Simulation summary

Cr4C3O (space group Cmmm, no. 65); GGA-PBEsol; longitudinal speed of sound in a polycrystal 8.265 km/s; transverse speed of sound in a polycrystal 4.148 km/s; elastic Debye temperature 679.5 K
MgCa (space group Pm-3m, no. 221); r²SCAN; longitudinal speed of sound in a polycrystal 5.324 km/s; transverse speed of sound in a polycrystal 3.105 km/s; elastic Debye temperature 325.1 K